Computed values

Within r²SCAN+rVV10, Cu substituting for Ge in thortveitite-type In2Ge2O7 (C2/m) (1 in 6) is found to have a net spin moment of the cell of 1 μB and a largest spin moment on one atom of 0.386 μB.
A P-on-Se substitution in AgAlSnSe4 (#82) (1 out of 20) was studied in r²SCAN+rVV10, where its net spin moment of the cell equals 1 μB and its largest spin moment on one atom equals 0.438 μB.